First-principles data

1. C4H16Mn2N2O14P2 [P21/c]: r2SCAN+U+rVV10 AFM ordering temperature (T$_{N}$) 3.9 K, mean-field transition temperature T$_{MF}$ 9.4 K, Curie–Weiss temperature -9.2 K, magnon bandwidth 0.90 meV, maximum spin-wave velocity 0.42 km/s, minimum magnon velocity v$_{min}$ 0.27 km/s
2. rhombohedral CaMgIn$_{4}$S$_{8}$ [No. 160]: r2SCAN average net Bader charge per Ca atom 1.51 e, average net Bader charge per Mg atom 1.70 e, average net Bader charge per In atom 1.44 e, average net Bader charge per S atom -1.12 e
3. tetragonal Sc$_{2}$ZrCo$_{2}$ [No. 127]: r2SCAN shortest Co–Co distance 2.17 Å, d$_{NN}$(Zr–Co) 2.59 Å, d$_{NN}$(Sc–Co) 2.86 Å
4. Sr2CuTaS5 [Cmc21]: r2SCAN mean Sr Bader volume 18.2 Å^3, mean Cu Bader volume 12.8 Å^3, mean Ta Bader volume 12.5 Å^3, mean S Bader volume 26.8 Å^3
5. Ba2Sr3CaMg2Si4O16 [P3m1]: r2SCAN 5p orbital population per Ba atom (occupied states) 5.9, Ba 5p-band center vs. VBM (occupied states) -10.15 eV, 3p orbital population per Si atom (occupied states) 0.9, Si 3p-band center vs. VBM (occupied states) -3.55 eV, 2p orbital population per O atom (occupied states) 5.3, O 2p-band center vs. VBM (occupied states) -2.06 eV
6. tetragonal Na$_{4}$SeS [No. 123]: r2SCAN d$_{NN}$(Na–S) 2.85 Å, d$_{NN}$(Na–Se) 2.91 Å
7. tetragonal BaAuAl$_{2}$Si [No. 107]: r2SCAN d$_{NN}$(Au–Al) 2.58 Å, d$_{NN}$(Au–Si) 2.67 Å, d$_{NN}$(Ba–Si) 3.33 Å
8. monoclinic CsRbMoS$_{4}$ [No. 11]: r2SCAN+rVV10 volume per atom 31.2 Å^3/atom